{"formula": "CaPdO₃", "sg": "#63", "case": "start: r²SCAN, carriers: electrons", "xc": "G0W0@r2SCAN", "smallest principal electron effective mass (G₀W₀) [m_e]": 1.30, "me* (G0W0, heaviest direction) [m_e]": 2.65, "assured electron DOS mass mde from one-shot GW [m_e]": 4.44, "electron complexity factor (G0W0)": 5.6, "assured electron Fermi-surface complexity factor Nv*K* at the G₀W₀ level": 5}
{"formula": "Mg₃ZnInAsSe₄", "sg": "#160", "case": "start: r²SCAN, carriers: electrons", "xc": "G0W0@r2SCAN", "smallest principal electron effective mass (G₀W₀) [m_e]": 0.13, "me* (G0W0, heaviest direction) [m_e]": 0.21, "assured electron DOS mass mde from one-shot GW [m_e]": 0.14, "electron complexity factor (G0W0)": 1, "assured electron Fermi-surface complexity factor Nv*K* at the G₀W₀ level": 1}
{"formula": "Na₄CdP₂", "sg": "#5", "case": "start: r²SCAN, carriers: electrons", "xc": "G0W0@r2SCAN", "smallest principal electron effective mass (G₀W₀) [m_e]": 0.13, "me* (G0W0, heaviest direction) [m_e]": 0.18, "assured electron DOS mass mde from one-shot GW [m_e]": 0.15, "electron complexity factor (G0W0)": 0.9, "assured electron Fermi-surface complexity factor Nv*K* at the G₀W₀ level": 0.9}
{"formula": "TlSc₂PS₂", "sg": "#164", "case": "start: r²SCAN, carriers: electrons", "xc": "G0W0@r2SCAN", "smallest principal electron effective mass (G₀W₀) [m_e]": 0.34, "me* (G0W0, heaviest direction) [m_e]": 0.51, "assured electron DOS mass mde from one-shot GW [m_e]": 0.82, "electron complexity factor (G0W0)": 3.1, "assured electron Fermi-surface complexity factor Nv*K* at the G₀W₀ level": 3.1}
{"formula": "Li₄YZnP₃", "sg": "#160", "case": "start: r²SCAN, carriers: electrons", "xc": "G0W0@r2SCAN", "smallest principal electron effective mass (G₀W₀) [m_e]": 0.37, "me* (G0W0, heaviest direction) [m_e]": 1.88, "assured electron DOS mass mde from one-shot GW [m_e]": 1.71, "electron complexity factor (G0W0)": 6.3, "assured electron Fermi-surface complexity factor Nv*K* at the G₀W₀ level": 6.3}
{"formula": "CdPdO₃", "sg": "#148", "case": "start: r²SCAN, carriers: electrons", "xc": "G0W0@r2SCAN", "smallest principal electron effective mass (G₀W₀) [m_e]": 1.30, "me* (G0W0, heaviest direction) [m_e]": 1.97, "assured electron DOS mass mde from one-shot GW [m_e]": 5.60, "electron complexity factor (G0W0)": 6.1, "assured electron Fermi-surface complexity factor Nv*K* at the G₀W₀ level": 6.1}
{"formula": "RuW2Te4", "sg": "P-1", "case": "start: r²SCAN, carriers: electrons", "xc": "G0W0@r2SCAN", "smallest principal electron effective mass (G₀W₀) [m_e]": 0.56, "me* (G0W0, heaviest direction) [m_e]": 2.91, "assured electron DOS mass mde from one-shot GW [m_e]": 1.47, "electron complexity factor (G0W0)": 2.2, "assured electron Fermi-surface complexity factor Nv*K* at the G₀W₀ level": 2.2}
{"formula": "PbSn₂PoTe₂", "sg": "#139", "case": "start: HSE06, carriers: electrons", "xc": "G0W0@HSE06", "smallest principal electron effective mass (G₀W₀) [m_e]": 0.17, "me* (G0W0, heaviest direction) [m_e]": 0.17, "assured electron DOS mass mde from one-shot GW [m_e]": 1.32, "electron complexity factor (G0W0)": 21.1, "assured electron Fermi-surface complexity factor Nv*K* at the G₀W₀ level": 21.1}
{"formula": "Ga₂GeSe", "sg": "#33", "case": "start: r²SCAN, carriers: electrons", "xc": "G0W0@r2SCAN", "smallest principal electron effective mass (G₀W₀) [m_e]": 0.06, "me* (G0W0, heaviest direction) [m_e]": 0.08, "assured electron DOS mass mde from one-shot GW [m_e]": 0.07, "electron complexity factor (G0W0)": 0.9, "assured electron Fermi-surface complexity factor Nv*K* at the G₀W₀ level": 0.9}
{"formula": "ZnGa₂SnAs₄", "sg": "#121", "case": "start: r²SCAN, carriers: electrons", "xc": "G0W0@r2SCAN", "smallest principal electron effective mass (G₀W₀) [m_e]": 0.05, "me* (G0W0, heaviest direction) [m_e]": 0.06, "assured electron DOS mass mde from one-shot GW [m_e]": 0.05, "electron complexity factor (G0W0)": 0.9, "assured electron Fermi-surface complexity factor Nv*K* at the G₀W₀ level": 0.9}
{"formula": "LiBeP", "sg": "#62", "case": "start: r²SCAN, carriers: electrons", "xc": "G0W0@r2SCAN", "smallest principal electron effective mass (G₀W₀) [m_e]": 0.37, "me* (G0W0, heaviest direction) [m_e]": 0.90, "assured electron DOS mass mde from one-shot GW [m_e]": 2.15, "electron complexity factor (G0W0)": 9.4, "assured electron Fermi-surface complexity factor Nv*K* at the G₀W₀ level": 8.5}
{"formula": "ZnIn₃As₃Te", "sg": "#160", "case": "start: r²SCAN, carriers: electrons", "xc": "G0W0@r2SCAN", "smallest principal electron effective mass (G₀W₀) [m_e]": 0.05, "me* (G0W0, heaviest direction) [m_e]": 0.06, "assured electron DOS mass mde from one-shot GW [m_e]": 0.05, "electron complexity factor (G0W0)": 0.9, "assured electron Fermi-surface complexity factor Nv*K* at the G₀W₀ level": 0.9}